amorphous InGaZnO4 (cooled at 270 K/ps), O atom (bonded to 3 In and 1 Ga at 1.87 to 2.33 Å), defect-free, quenched sample 3 by LAK on r²SCAN geometries (remark: such values missed their lab check; a learned potential made the glass) → C_Q (e²qQ/h) of ¹⁷O 2.53 MHz